bare W(110) surface, 3-hexyne adsorbed, surface cell area 1.13 nm²; RPBE//r2SCAN+rVV10 (remark: not checked against measurements); molecular adsorption energy (negative if bound): -2.97 eV
amorphous SiO2 with a methylated surface, used as a model of SiOCH, having 2.8 Si-CH3 and 1.4 OH per square nanometer, (cyclopentadienyl)trimethoxohafnium adsorbed, surface cell area 1.45 nm²; HSE06-D3(BJ)//r2SCAN+rVV10 (remark: not checked against measurements; one patch of a glass that a learned potential made; the slab may have a lower form); molecular adsorption energy (negative if bound): -1.13 eV
a-Si3N4 with an areal density of 4.3 per nm² for NH2 and 4.3 per nm² for NH, MoCl5 adsorbed on a full inhibitor layer of hexafluoroacetylacetone (enol) (bound by Hhfac + NH2* → C5HO2F6* + NH3; 1.7 per nm²), surface cell area 1.16 nm²; r2SCAN+rVV10 (remark: not checked against measurements; one patch of a glass that a learned potential made; the slab has a lower form); molecular adsorption energy (negative if bound): -0.66 eV
TiN(111) ending in a complete oxygen layer at the would-be nitrogen sites, with every third O atom bonded to H, 3-hexyne adsorbed, surface cell area 0.93 nm²; RPBE//r2SCAN+rVV10 (remark: not checked against measurements); molecular adsorption energy (negative if bound): 0.09 eV
bare Ru(0001) surface, (cyclopentadienyl)tris(dimethylamido)hafnium adsorbed on a full inhibitor layer of 2,2,6,6-tetramethyl-3,5-heptanedione (enol) (bound by Hthd → C11H19O2* + ½ H2; 1.9 per nm²), less one molecule per cell,, surface cell area 1.57 nm²; optB88-vdW//r2SCAN+rVV10 (remark: not checked against measurements); molecular adsorption energy (negative if bound): -2.06 eV
bare Cu(111), bis(ethylcyclopentadienyl)ruthenium adsorbed on a full inhibitor layer of aniline (bound by aniline → C6H6N* + ½ H2; 5.4 per nm²), less one molecule per cell,, 1.48 nm² cell; optB88-vdW//r2SCAN+rVV10 (remark: not checked against measurements); molecular adsorption energy (negative if bound): -0.90 eV
bare amorphous Al2O3, aniline adsorbed, 1.11 nm² cell; HSE06-D3(BJ)//r2SCAN+rVV10 (remark: not checked against measurements; one patch of a glass that a learned potential made); molecular adsorption energy (negative if bound): -1.87 eV